First-principles data

According to DFT (r2SCAN), Co$_5$Ir [Cmmm, orthorhombic] has a mean atoms-in-molecules (AIM) basin volume for Co of 10.6 Å^3 and a mean atoms-in-molecules (AIM) basin volume for Ir of 16.9 Å^3.
At the DFT (r2SCAN) level, RuPdAl$_2$ [P4/mmm, tetragonal] shows a mean atoms-in-molecules (AIM) basin volume for Ru of 22.8 Å^3, a mean atoms-in-molecules (AIM) basin volume for Pd of 20.6 Å^3 and a mean atoms-in-molecules (AIM) basin volume for Al of 5.4 Å^3.
According to DFT (r2SCAN), ZnMn$_2$Se$_4$ [Fd$\bar{3}$m, cubic] has a mean atoms-in-molecules (AIM) basin volume for Zn of 15.1 Å^3, a mean atoms-in-molecules (AIM) basin volume for Mn of 11.2 Å^3 and a mean atoms-in-molecules (AIM) basin volume for Se of 28.4 Å^3.
At the DFT (r2SCAN) level, PdCuAu$_2$ [Fm$\bar{3}$m, cubic] shows a mean atoms-in-molecules (AIM) basin volume for Pd of 14.9 Å^3, a mean atoms-in-molecules (AIM) basin volume for Cu of 11.2 Å^3 and a mean atoms-in-molecules (AIM) basin volume for Au of 18.0 Å^3.
According to DFT (r2SCAN), FeRh$_9$Pt$_2$ [P4/mmm, tetragonal] has a mean atoms-in-molecules (AIM) basin volume for Fe of 9.9 Å^3, a mean atoms-in-molecules (AIM) basin volume for Rh of 14.0 Å^3 and a mean atoms-in-molecules (AIM) basin volume for Pt of 15.7 Å^3.
At the DFT (r2SCAN) level, Y$_2$Ag$_2$Al$_3$ [Cmcm, orthorhombic] shows a mean atoms-in-molecules (AIM) basin volume for Y of 17.3 Å^3, a mean atoms-in-molecules (AIM) basin volume for Ag of 25.9 Å^3 and a mean atoms-in-molecules (AIM) basin volume for Al of 20.7 Å^3.
According to r²SCAN+U, perovskite RbVF$_3$ has a mean atoms-in-molecules (AIM) basin volume for Rb of 22.4 Å^3, a mean atoms-in-molecules (AIM) basin volume for V of 10.1 Å^3 and a mean atoms-in-molecules (AIM) basin volume for F of 13.6 Å^3.
According to DFT (r2SCAN), Ba$_3$SrIr$_2$O$_9$ [C2/c, monoclinic] has a mean atoms-in-molecules (AIM) basin volume for Ba of 23.9 Å^3, a mean atoms-in-molecules (AIM) basin volume for Sr of 14.8 Å^3, a mean atoms-in-molecules (AIM) basin volume for Ir of 11.0 Å^3 and a mean atoms-in-molecules (AIM) basin volume for O of 13.7 Å^3.
At the r²SCAN+rVV10 level, NaSCN·2H$_2$O [C2/c, monoclinic] shows a mean atoms-in-molecules (AIM) basin volume for Na of 8.6 Å^3, a mean atoms-in-molecules (AIM) basin volume for C of 11.6 Å^3, a mean atoms-in-molecules (AIM) basin volume for O of 20.0 Å^3, a mean atoms-in-molecules (AIM) basin volume for N of 21.4 Å^3, a mean atoms-in-molecules (AIM) basin volume for H of 2.3 Å^3 and a mean atoms-in-molecules (AIM) basin volume for S of 27.6 Å^3.
At the DFT (r2SCAN) level, W$_2$Mo$_6$Cr [P$\bar{3}$m1, trigonal] shows a mean atoms-in-molecules (AIM) basin volume for W of 16.5 Å^3, a mean atoms-in-molecules (AIM) basin volume for Mo of 15.5 Å^3 and a mean atoms-in-molecules (AIM) basin volume for Cr of 11.9 Å^3.
According to r²SCAN+rVV10, Ba5Sb2O2 [P4/mmm] has a mean atoms-in-molecules (AIM) basin volume for Ba of 28.6 Å^3, a mean atoms-in-molecules (AIM) basin volume for Sb of 58.3 Å^3 and a mean atoms-in-molecules (AIM) basin volume for O of 19.2 Å^3.
According to DFT (r2SCAN), ordered BaMg$_{2.5}$Zn$_{2.5}$ [Pmmm, orthorhombic] has a mean atoms-in-molecules (AIM) basin volume for Ba of 30.0 Å^3, a mean atoms-in-molecules (AIM) basin volume for Mg of 13.0 Å^3 and a mean atoms-in-molecules (AIM) basin volume for Zn of 32.7 Å^3.
At the DFT (r2SCAN) level, Ti$_2$GeH [I4/mcm, tetragonal] shows a mean atoms-in-molecules (AIM) basin volume for Ti of 11.3 Å^3, a mean atoms-in-molecules (AIM) basin volume for Ge of 21.2 Å^3 and a mean atoms-in-molecules (AIM) basin volume for H of 6.1 Å^3.
At the DFT (r2SCAN) level, barium titanium iridium oxide (BaTiIrO6) [P312] shows a mean atoms-in-molecules (AIM) basin volume for Ba of 25.8 Å^3, a mean atoms-in-molecules (AIM) basin volume for Ti of 6.9 Å^3, a mean atoms-in-molecules (AIM) basin volume for Ir of 10.7 Å^3 and a mean atoms-in-molecules (AIM) basin volume for O of 15.1 Å^3.
At the DFT (r2SCAN) level, Y$_4$Rh$_3$Au [P4/mmm, tetragonal] shows a mean atoms-in-molecules (AIM) basin volume for Y of 14.8 Å^3, a mean atoms-in-molecules (AIM) basin volume for Rh of 26.0 Å^3 and a mean atoms-in-molecules (AIM) basin volume for Au of 28.6 Å^3.
According to DFT (r2SCAN), IrPdZnIn [Pmmm, orthorhombic] has a mean atoms-in-molecules (AIM) basin volume for Ir of 19.7 Å^3, a mean atoms-in-molecules (AIM) basin volume for Pd of 16.8 Å^3, a mean atoms-in-molecules (AIM) basin volume for Zn of 11.3 Å^3 and a mean atoms-in-molecules (AIM) basin volume for In of 13.9 Å^3.
According to DFT (r2SCAN), Mn$_2$FeSi [Pmmm, orthorhombic] has a mean atoms-in-molecules (AIM) basin volume for Mn of 11.0 Å^3, a mean atoms-in-molecules (AIM) basin volume for Fe of 11.8 Å^3 and a mean atoms-in-molecules (AIM) basin volume for Si of 14.7 Å^3.
According to DFT (r2SCAN), TaCo$_2$B$_2$ [I4/mmm, tetragonal] has a mean atoms-in-molecules (AIM) basin volume for Ta of 11.6 Å^3, a mean atoms-in-molecules (AIM) basin volume for Co of 9.7 Å^3 and a mean atoms-in-molecules (AIM) basin volume for B of 8.2 Å^3.
According to DFT (r2SCAN), Na$_2$Li$_3$IrO$_6$ [C2/m, monoclinic] has a mean atoms-in-molecules (AIM) basin volume for Na of 7.2 Å^3, a mean atoms-in-molecules (AIM) basin volume for Li of 3.2 Å^3, a mean atoms-in-molecules (AIM) basin volume for Ir of 10.2 Å^3 and a mean atoms-in-molecules (AIM) basin volume for O of 14.7 Å^3.
At the r²SCAN+rVV10 level, Rb$_2$InP$_2$S$_7$ [C2/m, monoclinic] shows a mean atoms-in-molecules (AIM) basin volume for Rb of 28.1 Å^3, a mean atoms-in-molecules (AIM) basin volume for In of 15.2 Å^3, a mean atoms-in-molecules (AIM) basin volume for P of 10.6 Å^3 and a mean atoms-in-molecules (AIM) basin volume for S of 32.1 Å^3.
According to DFT (r2SCAN), TaW$_5$Mo$_2$ [Pbam, orthorhombic] has a mean atoms-in-molecules (AIM) basin volume for Ta of 14.4 Å^3, a mean atoms-in-molecules (AIM) basin volume for W of 16.6 Å^3 and a mean atoms-in-molecules (AIM) basin volume for Mo of 15.4 Å^3.
According to DFT (r2SCAN), ordered Ba$_{0.5}$Sr$_{0.5}$ZrO$_3$ [Cmmm, orthorhombic] has a mean atoms-in-molecules (AIM) basin volume for Ba of 22.1 Å^3, a mean atoms-in-molecules (AIM) basin volume for Sr of 17.4 Å^3, a mean atoms-in-molecules (AIM) basin volume for Zr of 9.8 Å^3 and a mean atoms-in-molecules (AIM) basin volume for O of 14.3 Å^3.
At the DFT (r2SCAN) level, Rb$_2$Ti$_6$O$_{13}$ (rubidium hexatitanate) [C2/m, monoclinic] shows a mean atoms-in-molecules (AIM) basin volume for Rb of 23.5 Å^3, a mean atoms-in-molecules (AIM) basin volume for Ti of 7.1 Å^3 and a mean atoms-in-molecules (AIM) basin volume for O of 13.9 Å^3.
According to DFT (r2SCAN), Ca$_2$Ir$_2$Si$_2$B [C2/m, monoclinic] has a mean atoms-in-molecules (AIM) basin volume for Ca of 13.2 Å^3, a mean atoms-in-molecules (AIM) basin volume for Ir of 26.1 Å^3, a mean atoms-in-molecules (AIM) basin volume for Si of 17.2 Å^3 and a mean atoms-in-molecules (AIM) basin volume for B of 10.9 Å^3.
At the DFT (r2SCAN) level, MnCo3 [P-6m2] shows a mean atoms-in-molecules (AIM) basin volume for Mn of 11.6 Å^3 and a mean atoms-in-molecules (AIM) basin volume for Co of 11.5 Å^3.
According to DFT (r2SCAN), KBaBiPoO$_6$ [P2$_1$/m, monoclinic] has a mean atoms-in-molecules (AIM) basin volume for K of 19.2 Å^3, a mean atoms-in-molecules (AIM) basin volume for Ba of 23.0 Å^3, a mean atoms-in-molecules (AIM) basin volume for Bi of 15.9 Å^3, a mean atoms-in-molecules (AIM) basin volume for Po of 12.3 Å^3 and a mean atoms-in-molecules (AIM) basin volume for O of 15.1 Å^3.
According to DFT (r2SCAN), Sr$_4$TiN$_4$ [P$\bar{1}$, triclinic] has a mean atoms-in-molecules (AIM) basin volume for Sr of 18.9 Å^3, a mean atoms-in-molecules (AIM) basin volume for Ti of 9.2 Å^3 and a mean atoms-in-molecules (AIM) basin volume for N of 20.2 Å^3.
According to DFT (r2SCAN), Mn$_2$Ir$_5$SnB$_2$ [P4/mbm, tetragonal] has a mean atoms-in-molecules (AIM) basin volume for Mn of 10.7 Å^3, a mean atoms-in-molecules (AIM) basin volume for Ir of 17.7 Å^3, a mean atoms-in-molecules (AIM) basin volume for Sn of 13.5 Å^3 and a mean atoms-in-molecules (AIM) basin volume for B of 6.1 Å^3.
At the DFT (r2SCAN) level, ZnIn2Ga6 [P2/m] shows a mean atoms-in-molecules (AIM) basin volume for Zn of 15.2 Å^3, a mean atoms-in-molecules (AIM) basin volume for In of 23.2 Å^3 and a mean atoms-in-molecules (AIM) basin volume for Ga of 19.2 Å^3.
At the DFT (r2SCAN) level, Cu$_6$Zn$_8$Al [R$\bar{3}$, rhombohedral] shows a mean atoms-in-molecules (AIM) basin volume for Cu of 14.4 Å^3, a mean atoms-in-molecules (AIM) basin volume for Zn of 14.6 Å^3 and a mean atoms-in-molecules (AIM) basin volume for Al of 8.7 Å^3.
According to r²SCAN+U, CaMn$_2$O$_4$ [Cmcm, orthorhombic] has a mean atoms-in-molecules (AIM) basin volume for Ca of 10.6 Å^3, a mean atoms-in-molecules (AIM) basin volume for Mn of 8.0 Å^3 and a mean atoms-in-molecules (AIM) basin volume for O of 12.0 Å^3.
At the r²SCAN+rVV10 level, BaPdSnSb [Cmcm, orthorhombic] shows a mean atoms-in-molecules (AIM) basin volume for Ba of 27.4 Å^3, a mean atoms-in-molecules (AIM) basin volume for Pd of 23.7 Å^3, a mean atoms-in-molecules (AIM) basin volume for Sn of 24.6 Å^3 and a mean atoms-in-molecules (AIM) basin volume for Sb of 35.1 Å^3.